Computed values

When a (10-10) slab of Nb-W-Mo compound Nb2W4Mo3 (P-3m1, no. 164) (d_slab = 7.8 Å) is calculated with DFT-HSE06, the computed band gap is 0.0 eV.
We ran DFT-PBEsol on Fe2Si8As3P5 (P1) and found that its volume is 16 Å³ per atom.
When a (100) slab of barium strontium iron oxide (Ba2SrFeO6) (I4/m, no. 87) (d_slab = 8.8 Å) is calculated with DFT-r2SCAN, the largest spin moment on one atom is 2.537 μB.
We ran DFT-r2SCAN on NaAg2SbBr6 (R3, no. 146) and found that its lattice constant a is 7.238 Å and its lattice constant c is 19.67 Å.
We ran DFT (LDA) on the Zr-Ti-Mo-Cu compound ZrTiMoCu (F-43m, no. 216) and found that its density of states within about 0.4 eV of the Fermi level is 0.791 states/eV per atom.
We ran DFT-r2SCAN on titanium cobalt selenide (Ti6CoSe2) (P-62m, no. 189) and found that its computed band gap is 0.0 eV.
When a (0001) slab of Ag-Cu compound Ag4Cu (R-3m, no. 166) (d_slab = 11.4 Å) is calculated with DFT-HSE06, the density of states within about 0.2 eV of the Fermi level is 0.247 states/eV per atom.
When K replacing Ca in scheelite-type calcium molybdate (I41/a, no. 88) (1 in every 4 substituted) is calculated with DFT-r2SCAN, the substitution energy is 6.0 eV.